Computed values

At the DFT-r2SCAN level, an In atom (bonded to 6 O; to 5 O without the defect; 2.64 Å from the defect) at interstitial H (charge +1; as a hydroxyl; nearest metals Zn at 2.5 Å, Ga at 2.6 Å, In at 2.6 Å, In at 2.7 Å and In at 2.7 Å) in amorphous In-Ga-Zn-O (In:Ga:Zn = 2:3:1) (remark: not checked against measurements; a learned potential made the glass; without the cell's charged background, about 0.2 eV higher per unit of positive charge; with the core hole its sign may differ) shows an initial-state chemical shift of the In 1s binding energy from its mean in the defect-free film of -0.01 eV and an initial-state In 1s core-level binding energy shift relative to the same atom in the defect-free structure of 0.28 eV.
At the DFT-r2SCAN level, an In atom (bonded to 5 O; 3.00 Å from the defect) at interstitial H (charge +1; as a hydroxyl; nearest metals Zn at 2.4 Å, Zn at 2.4 Å, In at 2.6 Å, Ga at 2.7 Å and In at 2.9 Å) in amorphous In-Ga-Zn-O (In:Ga:Zn = 5:1:6) (remark: not checked against measurements; a learned potential made the glass; without the cell's charged background, about 0.2 eV higher per unit of positive charge; with the core hole its sign may differ) shows an initial-state chemical shift of the In 1s binding energy from its mean in the defect-free film of 0.30 eV and an initial-state In 1s core-level binding energy shift relative to the same atom in the defect-free structure of 0.10 eV.
At the DFT-r2SCAN level, an In atom (with a share of the trapped electrons; neighbours O at 2.13, 2.17, 2.31 and 2.51 Å; nearest metal In at 2.84 Å; 1.59 Å from the defect) at an O vacancy holding one H (charge -1; as H on metal; the missing O was bonded to 2 In and 2 Zn; nearest metals In at 1.6 Å, In at 2.0 Å, Zn at 2.1 Å, Zn at 3.2 Å and Zn at 3.5 Å) in amorphous In-Ga-Zn-O (In:Ga:Zn = 5:1:3) (remark: not checked against measurements; a learned potential made the glass; metals trap two of the electrons, and in HSE06 such forms are almost never as stable as charge +1; without the cell's charged background, about 0.2 eV higher per unit of positive charge; with the core hole its sign may differ) shows an initial-state chemical shift of the In 1s binding energy from its mean in the defect-free film of 0.61 eV and an initial-state In 1s core-level binding energy shift relative to the same atom in the defect-free structure of 0.23 eV.
At the DFT-r2SCAN level, an In atom (bonded to 4 O; 3.01 Å from the defect) at an O vacancy with one H 4.4 Å away (charge -1; as H on metal; the missing O was bonded to 3 In; the metals nearest to the vacant site are In at 1.5 Å, In at 2.2 Å, Ga at 2.5 Å, In at 2.7 Å and In at 3.5 Å) in amorphous In-Ga-Zn-O (In:Ga:Zn = 3:1:2) (remark: not checked against measurements; a learned potential made the glass; it may ionize in a larger cell; metals trap two of the electrons, and in HSE06 such forms are almost never as stable as charge +1; includes a lasting rearrangement of the glass; without the cell's charged background, about 0.2 eV higher per unit of positive charge; with the core hole its sign may differ) shows an initial-state chemical shift of the In 1s binding energy from its mean in the defect-free film of 0.17 eV and an initial-state In 1s core-level binding energy shift relative to the same atom in the defect-free structure of 0.09 eV.
According to DFT-r2SCAN, an In atom (bonded to 6 O; 3.54 Å from the defect) at an O vacancy holding one H (charge +1; as H on metal; the missing O was bonded to 2 In and 2 Ga; nearest metals Ga at 1.8 Å, Ga at 2.1 Å, In at 2.5 Å, In at 2.6 Å and In at 3.6 Å) in amorphous In-Ga-Zn-O (In:Ga:Zn = 3:2:1) (remark: not checked against measurements; a learned potential made the glass; without the cell's charged background, about 0.2 eV higher per unit of positive charge; with the core hole its sign may differ) has an initial-state chemical shift of the In 1s binding energy from its mean in the defect-free film of -0.46 eV and an initial-state In 1s core-level binding energy shift relative to the same atom in the defect-free structure of -0.08 eV.
According to DFT-r2SCAN, an In atom (bonded to 5 O; 3.34 Å from the defect) at an O vacancy with one H 3.1 Å away (charge -1; as H on metal; the missing O was bonded to 4 In; the metals nearest to the vacant site are In at 1.7 Å, In at 1.9 Å, In at 2.2 Å, In at 3.1 Å and In at 3.7 Å) in amorphous In-Ga-Zn-O (In:Ga:Zn = 10:1:1) (remark: not checked against measurements; a learned potential made the glass; it may ionize in a larger cell; metals trap two of the electrons, and in HSE06 such forms are almost never as stable as charge +1; without the cell's charged background, about 0.2 eV higher per unit of positive charge; with the core hole its sign may differ) has an initial-state chemical shift of the In 1s binding energy from its mean in the defect-free film of 0.48 eV and an initial-state In 1s core-level binding energy shift relative to the same atom in the defect-free structure of -0.01 eV.
According to DFT-r2SCAN, an In atom (bonded to 5 O; 2.99 Å from the defect) at interstitial H (charge -1; as a hydroxyl; nearest metals Zn at 2.4 Å, Zn at 2.9 Å, In at 2.9 Å, Zn at 2.9 Å and In at 3.0 Å) in amorphous In-Zn oxide (In:Zn = 1:3) (remark: not checked against measurements; a learned potential made the glass; it may ionize in a larger cell; metals trap two of the electrons, and in HSE06 such forms are almost never as stable as charge +1; includes a lasting rearrangement of the glass; without the cell's charged background, about 0.2 eV higher per unit of positive charge; with the core hole its sign may differ) has an initial-state chemical shift of the In 1s binding energy from its mean in the defect-free film of 0.04 eV and an initial-state In 1s core-level binding energy shift relative to the same atom in the defect-free structure of 0.04 eV.
According to DFT-r2SCAN, an In atom (bonded to 5 O; to 6 O without the defect; 2.57 Å from the defect) at an O vacancy with one H 2.5 Å away (charge -1; as H on metal; the missing O was bonded to 4 In; the metals nearest to the vacant site are In at 1.6 Å, In at 1.9 Å, In at 2.4 Å, In at 2.6 Å and Zn at 3.6 Å) in amorphous In-Zn oxide (In:Zn = 2:1) (remark: not checked against measurements; a learned potential made the glass; it may ionize in a larger cell; metals trap two of the electrons, and in HSE06 such forms are almost never as stable as charge +1; without the cell's charged background, about 0.2 eV higher per unit of positive charge; with the core hole its sign may differ) has an initial-state chemical shift of the In 1s binding energy from its mean in the defect-free film of 0.20 eV and an initial-state In 1s core-level binding energy shift relative to the same atom in the defect-free structure of 0.39 eV.
According to DFT-r2SCAN, an In atom (neighbours O at 2.15, 2.15, 2.16, 2.26, 2.30 and 2.37 Å; nearest metal Ga at 3.04 Å; 3.56 Å from the defect) at interstitial H (charge +1; as a hydroxyl; nearest metals Ga at 2.4 Å, Ga at 2.4 Å, In at 2.8 Å, In at 2.9 Å and Ga at 3.0 Å) in a-In-Ga-O (cation ratio In:Ga = 1:1) (remark: not checked against measurements; a learned potential made the glass; includes a lasting rearrangement of the glass; without the cell's charged background, about 0.2 eV higher per unit of positive charge; with the core hole its sign may differ) has an initial-state chemical shift of the In 1s binding energy from its mean in the defect-free film of 0.56 eV and an initial-state In 1s core-level binding energy shift relative to the same atom in the defect-free structure of 0.59 eV.
According to DFT-r2SCAN, an In atom (bonded to 5 O and 1 H; to 5 O without the defect; 2.18 Å from the defect) at interstitial H (charge -1; as H on metal; nearest metals Zn at 1.6 Å, In at 2.2 Å, Zn at 2.4 Å, Zn at 3.1 Å and In at 3.3 Å) in a-In-Zn-O (cation ratio In:Zn = 1:2) (remark: not checked against measurements; a learned potential made the glass; usually not the lowest form at this charge; without the cell's charged background, about 0.2 eV higher per unit of positive charge; with the core hole its sign may differ) has an initial-state chemical shift of the In 1s binding energy from its mean in the defect-free film of -0.10 eV and an initial-state In 1s core-level binding energy shift relative to the same atom in the defect-free structure of -0.17 eV.
At the DFT-r2SCAN level, an In atom (bonded to 6 O; 2.88 Å from the defect) at an O vacancy holding two H (charge 0; as two H on metals; the missing O was bonded to 4 In; nearest metals In at 2.1 Å, In at 2.2 Å, In at 2.4 Å, In at 2.6 Å and In at 3.8 Å) in amorphous In-Ga-Zn-O (In:Ga:Zn = 3:1:1) (remark: not checked against measurements; a learned potential made the glass; the structure isn't a minimum in HSE06; with the core hole its sign may differ) shows an initial-state chemical shift of the In 1s binding energy from its mean in the defect-free film of -0.41 eV and an initial-state In 1s core-level binding energy shift relative to the same atom in the defect-free structure of 0.03 eV.
At the DFT-r2SCAN level, an In atom (bonded to 6 O; to 7 O without the defect; 2.47 Å from the defect) at an O vacancy (charge +2; the missing O was bonded to 1 In, 1 Ga and 1 Zn; nearest metals Ga at 2.4 Å, In at 2.5 Å, Zn at 2.6 Å, Ga at 2.8 Å and Zn at 3.3 Å) in amorphous InGaZnO4 of low density (5.24 g/cm³) (remark: not checked against measurements; a learned potential made the glass; without the cell's charged background, about 0.2 eV higher per unit of positive charge; with the core hole its sign may differ) shows an initial-state chemical shift of the In 1s binding energy from its mean in the defect-free film of 0.28 eV and an initial-state In 1s core-level binding energy shift relative to the same atom in the defect-free structure of 0.45 eV.
At the DFT-r2SCAN level, an In atom (with a share of the trapped electrons; neighbours O at 2.18, 2.22, 2.24 and 2.45 Å; nearest metal Ga at 2.68 Å; 1.72 Å from the defect) at an O vacancy holding one H (charge -1; as H on metal; the missing O was bonded to 1 In and 2 Ga; nearest metals Ga at 1.6 Å, In at 1.7 Å, Ga at 2.1 Å, In at 3.5 Å and In at 3.6 Å) in amorphous In-Ga-Zn-O (In:Ga:Zn = 4:1:1) (remark: not checked against measurements; a learned potential made the glass; it may ionize in a larger cell; metals trap two of the electrons, and in HSE06 such forms are almost never as stable as charge +1; without the cell's charged background, about 0.2 eV higher per unit of positive charge; with the core hole its sign may differ) shows an initial-state chemical shift of the In 1s binding energy from its mean in the defect-free film of 0.18 eV and an initial-state In 1s core-level binding energy shift relative to the same atom in the defect-free structure of -0.01 eV.
According to DFT-r2SCAN, an In atom (with a share of the trapped electrons; neighbours O at 2.23, 2.25, 2.25, 2.27 and 2.35 Å; nearest metal Zn at 2.96 Å; 1.68 Å from the defect) at an O vacancy (charge 0; the missing O was bonded to 2 In and 1 Zn; nearest metals In at 1.7 Å, In at 1.9 Å, Zn at 2.0 Å, Zn at 2.9 Å and Ga at 3.6 Å) in amorphous In-Ga-Zn-O (In:Ga:Zn = 2:1:2) (remark: not checked against measurements; a learned potential made the glass; with the core hole its sign may differ) has an initial-state chemical shift of the In 1s binding energy from its mean in the defect-free film of 0.14 eV and an initial-state In 1s core-level binding energy shift relative to the same atom in the defect-free structure of 0.71 eV.
At the DFT-r2SCAN level, an In atom (bonded to 6 O; to 5 O without the defect; 3.93 Å from the defect) at interstitial H (charge -1; as H on metal; nearest metals In at 1.8 Å, In at 2.0 Å, Ga at 2.7 Å, In at 3.5 Å and In at 3.6 Å) in amorphous In-Ga oxide (In:Ga = 2:1) (remark: not checked against measurements; a learned potential made the glass; usually not the lowest form at this charge; includes a lasting rearrangement of the glass; without the cell's charged background, about 0.2 eV higher per unit of positive charge; with the core hole its sign may differ) shows an initial-state chemical shift of the In 1s binding energy from its mean in the defect-free film of -0.19 eV and an initial-state In 1s core-level binding energy shift relative to the same atom in the defect-free structure of -0.15 eV.
At the DFT-r2SCAN level, an In atom (bonded to 5 O; 2.42 Å from the defect) at an O vacancy (charge +2; the missing O was bonded to 4 In; nearest metals In at 2.1 Å, In at 2.4 Å, In at 2.6 Å, In at 3.1 Å and In at 3.1 Å) in amorphous In-Zn oxide (In:Zn = 5:1) (remark: not checked against measurements; a learned potential made the glass; without the cell's charged background, about 0.2 eV higher per unit of positive charge; with the core hole its sign may differ) shows an initial-state chemical shift of the In 1s binding energy from its mean in the defect-free film of 0.10 eV and an initial-state In 1s core-level binding energy shift relative to the same atom in the defect-free structure of 0.33 eV.
According to DFT-r2SCAN, an In atom (bonded to 5 O; 2.10 Å from the defect) at an O vacancy (charge +2; the missing O was bonded to 3 In; nearest metals In at 2.0 Å, In at 2.1 Å, In at 2.2 Å, In at 3.4 Å and In at 3.6 Å) in In2O3 with an amorphous structure (remark: not checked against measurements; a learned potential made the glass; without the cell's charged background, about 0.2 eV higher per unit of positive charge; with the core hole its sign may differ) has an initial-state chemical shift of the In 1s binding energy from its mean in the defect-free film of 0.17 eV and an initial-state In 1s core-level binding energy shift relative to the same atom in the defect-free structure of 0.29 eV.
At the DFT-r2SCAN level, an In atom (neighbours O at 2.09, 2.15, 2.18, 2.23 and 2.55 Å; H at 1.82 Å; nearest metal Zn at 2.80 Å; 1.82 Å from the defect) at an O vacancy with one H 3.4 Å away (charge -1; as H on metal; the missing O was bonded to 3 In and 1 Zn; the metals nearest to the vacant site are Zn at 1.6 Å, In at 1.9 Å, In at 1.9 Å, In at 2.8 Å and In at 3.4 Å) in amorphous In-Zn oxide (In:Zn = 1:1) (remark: not checked against measurements; a learned potential made the glass; it may ionize in a larger cell; metals trap two of the electrons, and in HSE06 such forms are almost never as stable as charge +1; without the cell's charged background, about 0.2 eV higher per unit of positive charge; with the core hole its sign may differ) shows an initial-state chemical shift of the In 1s binding energy from its mean in the defect-free film of 0.10 eV and an initial-state In 1s core-level binding energy shift relative to the same atom in the defect-free structure of 0.12 eV.
At the DFT-r2SCAN level, an In atom (with a share of the trapped electrons; neighbours O at 2.06, 2.13, 2.15 and 2.45 Å; nearest metal Ga at 2.82 Å; 1.82 Å from the defect) at an O vacancy (charge 0; the missing O was bonded to 2 In and 2 Ga; nearest metals Ga at 1.5 Å, In at 1.8 Å, In at 2.2 Å, Ga at 2.5 Å and Ga at 3.7 Å) in a-In-Ga-O (cation ratio In:Ga = 1:2) (remark: not checked against measurements; a learned potential made the glass; with the core hole its sign may differ) shows an initial-state chemical shift of the In 1s binding energy from its mean in the defect-free film of 0.44 eV and an initial-state In 1s core-level binding energy shift relative to the same atom in the defect-free structure of 0.17 eV.
At the DFT-r2SCAN level, an In atom (with a share of the trapped electrons; neighbours O at 2.15, 2.22, 2.25 and 2.49 Å; nearest metal Zn at 2.61 Å; 2.44 Å from the defect) at an O vacancy holding one H (charge -1; as H on metal; the missing O was bonded to 2 In and 2 Zn; nearest metals Zn at 1.8 Å, In at 2.3 Å, In at 2.4 Å, Zn at 2.7 Å and Zn at 3.6 Å) in a-In-Zn-O (cation ratio In:Zn = 1:5) (remark: not checked against measurements; a learned potential made the glass; it may ionize in a larger cell; metals trap two of the electrons, and in HSE06 such forms are almost never as stable as charge +1; without the cell's charged background, about 0.2 eV higher per unit of positive charge; with the core hole its sign may differ) shows an initial-state chemical shift of the In 1s binding energy from its mean in the defect-free film of 0.12 eV and an initial-state In 1s core-level binding energy shift relative to the same atom in the defect-free structure of -0.08 eV.
According to DFT-r2SCAN, an In atom (bonded to 6 O; 2.78 Å from the defect) at interstitial H (charge -1; as H on metal; nearest metals Ga at 1.6 Å, Zn at 2.1 Å, In at 2.8 Å, Zn at 3.0 Å and Zn at 3.2 Å) in amorphous In-Ga-Zn oxide (In:Ga:Zn = 1:2:1) (remark: not checked against measurements; a learned potential made the glass; usually not the lowest form at this charge; without the cell's charged background, about 0.2 eV higher per unit of positive charge; with the core hole its sign may differ) has an initial-state chemical shift of the In 1s binding energy from its mean in the defect-free film of 0.64 eV and an initial-state In 1s core-level binding energy shift relative to the same atom in the defect-free structure of -0.05 eV.
At the DFT-r2SCAN level, an In atom (bonded to 6 O; 3.90 Å from the defect) at an O vacancy (charge +2; the missing O was bonded to 1 In and 3 Zn; nearest metals Zn at 1.8 Å, Zn at 2.0 Å, Zn at 2.2 Å, In at 2.4 Å and Ga at 3.5 Å) in amorphous In-Ga-Zn-O (In:Ga:Zn = 1:1:4) (remark: not checked against measurements; a learned potential made the glass; without the cell's charged background, about 0.2 eV higher per unit of positive charge; with the core hole its sign may differ) shows an initial-state chemical shift of the In 1s binding energy from its mean in the defect-free film of 0.42 eV and an initial-state In 1s core-level binding energy shift relative to the same atom in the defect-free structure of 0.28 eV.
At the DFT-r2SCAN level, an In atom (bonded to 6 O; 3.95 Å from the defect) at an O vacancy holding one H (charge +1; as H on metal; the missing O was bonded to 2 In and 2 Zn; nearest metals Zn at 2.0 Å, In at 2.1 Å, In at 2.4 Å, Zn at 2.5 Å and Zn at 3.5 Å) in amorphous In-Ga-Zn-O (In:Ga:Zn = 2:1:3) (remark: not checked against measurements; a learned potential made the glass; without the cell's charged background, about 0.2 eV higher per unit of positive charge; with the core hole its sign may differ) shows an initial-state chemical shift of the In 1s binding energy from its mean in the defect-free film of -0.06 eV and an initial-state In 1s core-level binding energy shift relative to the same atom in the defect-free structure of 0.02 eV.